According to DFT-r2SCAN, Ta2Nb2AsP3 (C2) (-2% uniaxial strain along [100]) has a strain energy per atom of 8.154 meV per atom and a uniaxial tensile stress (negative in compression) of -8.054 GPa. At the DFT-PBEsol level, YGaO3 (yttrium gallium oxide) (#12) shows a formation energy per atom of -2.78 eV/atom.